First-principles data

gas-phase dissociative electron attachment e⁻ + Pd(allyl)2 → Pd(allyl) + allyl⁻; PBE0-D3(BJ)//ωB97X-D3(BJ) (remark: not checked against measurements); Eth (thermochemical, 0 K) 2.52 eV
the gas-phase ion-pair formation e⁻ + SeHMe → SeH⁻ + CH3⁺ + e⁻; ωB97M-V//ωB97X-D3(BJ) (remark: not checked against measurements); Eth (thermochemical, 0 K) 10.28 eV
the gas-phase dissociative ionization e⁻ + AlCl2(PH3) → AlCl(PH3) + Cl⁺ + 2 e⁻; ωB97M-V//ωB97X-D3(BJ) (remark: not checked against measurements); Eth (thermochemical, 0 K) 16.20 eV
the gas-phase dissociative ionization e⁻ + CFClBr → CFCl⁺ + Br + 2 e⁻; B2GP-PLYP-D3(BJ)//ωB97X-D3(BJ) (remark: not checked against measurements); Eth (thermochemical, 0 K) 11.89 eV
ZrCl⁺ formation from gas-phase ZrHCl (e⁻ + ZrHCl → ZrCl⁺ + H + 2e⁻); PBE0-D3(BJ)//ωB97X-D3(BJ) (remark: not checked against measurements); Eth (thermochemical, 0 K) 9.58 eV
the gas-phase dissociative electron attachment e⁻ + GeCl2I2 → GeClI2 + Cl⁻; B2GP-PLYP-D3(BJ)//ωB97X-D3(BJ) (remark: not checked against measurements); Eth (thermochemical, 0 K) 0.04 eV
the gas-phase ion-pair formation e⁻ + Ir(NH2)2 → Ir(NH2)⁺ + NH2⁻ + e⁻; ωB97M-V//ωB97X-D3(BJ) (remark: not checked against measurements); Eth (thermochemical, 0 K) 10.97 eV
gas-phase ion-pair dissociation e⁻ + CF2ClI → CF2Cl⁺ + I⁻ + e⁻; r2SCAN-D4//ωB97X-D3(BJ) (remark: not checked against measurements); Eth (thermochemical, 0 K) 7.51 eV
the gas-phase dissociative electron attachment e⁻ + SiMe(NEt2) → Si(NEt2) + CH3⁻; PBE0-D3(BJ)//ωB97X-D3(BJ) (remark: not checked against measurements); Eth (thermochemical, 0 K) 3.05 eV
dissociative ionization of gaseous InClI into InI + Cl⁺ + 2 e⁻ by electron impact; PBE0-D3(BJ)//ωB97X-D3(BJ) (remark: not checked against measurements); Eth (thermochemical, 0 K) 15.06 eV
gas-phase dissociative ionization e⁻ + ZnH(NEt2) → ZnH + NEt2⁺ (rearranged) + 2 e⁻; PBE0-D3(BJ)//ωB97X-D3(BJ) (remark: not checked against measurements); Eth (thermochemical, 0 K) 8.06 eV
the gas-phase dissociative electron attachment e⁻ + tBuNHNH2 → (CH3)3CNNH2 + H⁻, parent molecule: tert-butylhydrazine; r2SCAN-D4//ωB97X-D3(BJ) (remark: not checked against measurements); Eth (thermochemical, 0 K) 2.46 eV